DFT results

Q: What does PBEsol+D3(BJ) give for orthorhombic GaInS3 (space group Cmc21)?
A: The E_form is -0.75 eV/atom.

Q: What does HSE06 hybrid DFT give for TiTa3 (space group C2/m)?
A: The computed bandgap energy is 0.00 eV.

Q: What does vdW-DF3-opt2 give for TiRhPtIn (space group I-4m2) (remark: doubtful: it includes the strain energy of another functional's geometry)?
A: The E_form is -0.71 eV/atom.

Q: What does vdW-DF3-opt2 give for Ta2W3C2N3 (space group P3m1)?
A: The E_form is -0.65 eV/atom.

Q: What does HSE06 hybrid DFT give for LiPd5As (space group P4/mmm)?
A: The lowest zone-center optical phonon frequency (negative if imaginary) is 83.28 cm^-1.

Task: estimate the DFT-LDA result for CoNiGe4 (space group R-3m) (at 7.5 GPa).
Answer: computed bandgap energy 0.00 eV

Q: What does r²SCAN-L give for trigonal V2Os (space group P-3m1)?
A: The E_form is -0.41 eV/atom.

Q: What does HSE06 hybrid DFT give for GdSbO4 (space group P2/c)?
A: The directionally averaged hole effective mass (harmonic mean) is 1.706 m0, the arithmetic mean of the Voigt and Reuss shear moduli is 68.46 GPa, the polycrystalline Young's modulus (Hill) is 173.0 GPa, the maximum local spin moment is 6.927 μ_B, the VRH Poisson's ratio is 0.264 and the longitudinal sound velocity v_l (polycrystalline) is 5.398 km s⁻¹.

Task: estimate the rVV10 result for trigonal TiVI6 (space group P-31m) (fixed ZrVI6 cell).
Answer: magnetic moment 0.37 μ_B/atom

Q: What does DFT-LDA give for cubic V4SiS8 (space group F-43m)?
A: The magnetic moment is 0.01 μ_B/atom.

Q: What does HISS+SOC give for monoclinic SnTa2O6 (space group C2/c)?
A: The computed minimum direct energy gap is 3.406 eV.

Q: What does r2SCAN meta-GGA give for tetragonal CuIn3As2S2 (space group P-4m2)?
A: The lowest zone-center optical phonon frequency (negative if imaginary) is 45.40 cm^-1.